oxygen-vacancy–fluorine complex near the interface of an amorphous HfO2 film on amorphous SiO2, 1.5 Å into the amorphous SiO2 from interface 1 by HSE06 (remark: one site in one model; shallow levels aren't counted) -> lowest-formation-energy charge state with the Fermi level at the valence band edge of amorphous HfO2 1 e, q at E_F = E_CBM of amorphous HfO2 -1 e
O-vacancy defect near the interface of an amorphous HfO2 film on amorphous Al2O3, 4.1 Å into the amorphous Al2O3 from interface 1, at a site bonded to 3 Al by HSE06 (remark: one site in one model; shallow levels aren't counted; a nearby site is lower; a lower state of another sort isn't counted; a lower structure may be missing) -> lowest-formation-energy charge state with the Fermi level at the valence band edge of amorphous HfO2 2 e, q at E_F = E_CBM of amorphous HfO2 0.00 e